Simulation summary

Within RPBE ΔSCF on r2SCAN+rVV10 geometries, a Ru atom (in C7H9Ru; bonded to 5 C, and to 4 Ir of the surface) of the adsorbed product of the step Ru(EtCp)2 → Ru(EtCp)* + EtCp* on adsorbate-free Ir (111) facet (surface concentration Γ = 0.98 nm⁻²) (remark: not checked against measurements; the product may have lower forms; less sure for a transition metal in a compound) is found to have a core-level Ru 3d5/2 binding-energy shift (relative to Ru bonded to 10 C in gaseous Ru(EtCp)2, after adding the adsorbate-free surface's work function) of -0.35 eV.